Task: estimate the HSE result for GeSiF8 (I41/a).
Answer: calculated minimum direct energy gap 8.66 eV

Q: What does GGA-PBE give for BaRu2O6 (P-31m)?
A: The calculated minimum direct energy gap is 0.36 eV.

Task: estimate the r²SCAN result for CrMnCs2O4 (I-4).
Answer: calculated minimum direct energy gap 1.80 eV

Q: What does HSE give for Si7H10 (R3)?
A: The calculated minimum direct energy gap is 3.95 eV.

Task: estimate the HSE result for BiF5 (C2/c).
Answer: calculated minimum direct energy gap 3.77 eV

Q: What does HSEsol give for TiCu2BaSe4 (P2/c)?
A: The calculated minimum direct energy gap is 2.24 eV, the calculated density is 5.02 g/cm³ and the formation energy with respect to competing phases is -24 meV/atom.

Q: What does GGA-PBE give for Sn2MnO6 (P42/mnm)?
A: The calculated minimum direct energy gap is 0.97 eV.

Task: estimate the GGA-PBE result for defect chalcopyrite ZnGa2Se4 (I-4).
Answer: calculated minimum direct energy gap 1.40 eV
In experiments on it, the band gap is 2.2 eV (defect chalcopyrite, 298 K, approximate).

Task: estimate the r2SCAN+rVV10 result for RbAgS2 (P4/mbm).
Answer: calculated minimum direct energy gap 1.31 eV

Task: estimate the HSE result for TlYSe2 (R-3m).
Answer: calculated minimum direct energy gap 2.56 eV, calculated density 6.38 g/cm³ and formation energy with respect to competing phases 10 meV/atom
Experiment gives TlYSe2 (monoclinic) a density of 6.34 g/cm³ (X-ray).

Task: estimate the r2SCAN+U result for FeAsO4 (C2221).
Answer: calculated minimum direct energy gap 3.28 eV

Task: estimate the HSEsol result for CdMgPN3 (P21).
Answer: calculated minimum direct energy gap 4.31 eV and calculated density 5.06 g/cm³

Task: estimate the r2SCAN+rVV10 result for Be2NaNF2 (P-3m1).
Answer: calculated minimum direct energy gap 5.36 eV

Task: estimate the GGA-PBE result for Cs2S (Pnma).
Answer: calculated minimum direct energy gap 2.11 eV

Task: estimate the HSE result for BiSbB2O6 (P1).
Answer: calculated minimum direct energy gap 4.87 eV

Task: estimate the HSE result for BeLi2Cl4 (Fd-3m).
Answer: calculated minimum direct energy gap 7.08 eV

Q: What does HSE give for BiCsCl6 (R-3m)?
A: The calculated minimum direct energy gap is 1.26 eV.

Q: What does HSE give for RbH2PO4 (P1)?
A: The calculated minimum direct energy gap is 6.97 eV.

Q: What does HSE give for TlBa3InO5Cl2 (I4mm)?
A: The calculated minimum direct energy gap is 2.57 eV.

Q: What does HSE give for AgK2Sb (Cmcm)?
A: The calculated minimum direct energy gap is 1.94 eV.

Q: What does HSE give for SrLaZnTaO6 (F-43m)?
A: The calculated minimum direct energy gap is 5.27 eV.

Task: estimate the HSE result for Cu2NaRbO4 (Pmmn).
Answer: calculated minimum direct energy gap 3.18 eV

Task: estimate the r2SCAN+D4 result for C3N3Cl3 (C2/c).
Answer: calculated minimum direct energy gap 4.30 eV

Task: estimate the HSE result for IrNaS2 (R-3m).
Answer: calculated minimum direct energy gap 2.29 eV

Q: What does HSE give for LiBePO4 (Pc)?
A: The calculated minimum direct energy gap is 8.54 eV, the calculated density is 2.64 g/cm³ and the formation energy with respect to competing phases is 10 meV/atom.

Q: What does GGA-PBE give for RbFe2Cl7 (P21)?
A: The calculated minimum direct energy gap is 1.43 eV.

Task: estimate the r2SCAN+rVV10 result for GaSeI (P3m1).
Answer: calculated minimum direct energy gap 0.36 eV

Task: estimate the HSE result for SrBa2I6 (P-3).
Answer: calculated minimum direct energy gap 4.58 eV

Q: What does r2SCAN+rVV10 give for SnCu2BaSe4 (Ama2)?
A: The calculated minimum direct energy gap is 0.82 eV.
In experiments on it, the band gap is 1.8 eV.

Q: What does r²SCAN give for CrKCsI4 (I-4m2)?
A: The calculated minimum direct energy gap is 2.04 eV.

Task: estimate the HSE result for Cd3Sb2 (P-1).
Answer: calculated minimum direct energy gap 0.31 eV

Task: estimate the HSE result for CrSc2MnO6 (P21/c).
Answer: calculated minimum direct energy gap 3.49 eV